DFT results

According to r²SCAN, an In atom (with a share of the trapped electrons; neighbours O at 2.14, 2.14, 2.20 and 2.31 Å; nearest metal Ga at 2.78 Å; 1.9 Å from the defect) at an O vacancy (charge 0; the missing O was bonded to 1 In, 1 Ga and 1 Zn; nearest metals Ga at 1.5 Å, In at 1.9 Å, Zn at 2.2 Å, Ga at 3.3 Å and Ga at 3.4 Å) in low-density a-InGaZnO4 (ρ = 4.75 g/cm³) (remark: not checked against measurements; a learned potential made the glass; with the core hole its sign may differ) has an initial-state In 1s binding energy relative to the average for indium in the defect-free film of -0.37 eV and an In 1s BE shift (initial state only, same atom, defective minus pristine) of 0.35 eV.

At the r²SCAN level, an In atom (bonded to 5 O; 2.90 Å from the defect) at interstitial H (charge +1; as a hydroxyl; nearest metals In at 2.7 Å, In at 2.7 Å, In at 2.7 Å, In at 2.8 Å and In at 2.9 Å) in amorphous-phase In2O3 (remark: not checked against measurements; a learned potential made the glass; without the cell's charged background, about 0.2 eV higher per unit of positive charge; with the core hole its sign may differ) shows an initial-state In 1s binding energy relative to the average for indium in the defect-free film of 0.10 eV and an In 1s BE shift (initial state only, same atom, defective minus pristine) of 0.08 eV.

According to r²SCAN, an In atom (bonded to 5 O and 1 H; to 5 O without the defect; 2.07 Å from the defect) at an O vacancy holding one H (charge -1; as H on metal; the missing O was bonded to 3 In and 1 Zn; nearest metals Zn at 1.6 Å, In at 2.1 Å, In at 2.2 Å, In at 3.6 Å and In at 3.7 Å) in amorphous multicomponent oxide with In, Ga and Zn cations in a mole ratio of 4:1:1 (remark: not checked against measurements; a learned potential made the glass; it may ionize in a larger cell; metals trap two of the electrons, and in HSE06 such forms are almost never as stable as charge +1; includes a lasting rearrangement of the glass; without the cell's charged background, about 0.2 eV higher per unit of positive charge; with the core hole its sign may differ) has an initial-state In 1s binding energy relative to the average for indium in the defect-free film of 0.51 eV and an In 1s BE shift (initial state only, same atom, defective minus pristine) of 0.31 eV.

According to r²SCAN, an In atom (bonded to 5 O; 3.43 Å from the defect) at interstitial H (charge +1; as a hydroxyl; nearest metals In at 2.5 Å, In at 2.6 Å, In at 2.7 Å, In at 2.9 Å and In at 3.1 Å) in amorphous multicomponent oxide with In, Ga and Zn cations in a mole ratio of 10:1:1 (remark: not checked against measurements; a learned potential made the glass; includes a lasting rearrangement of the glass; without the cell's charged background, about 0.2 eV higher per unit of positive charge; with the core hole its sign may differ) has an initial-state In 1s binding energy relative to the average for indium in the defect-free film of 0.09 eV and an In 1s BE shift (initial state only, same atom, defective minus pristine) of 0.07 eV.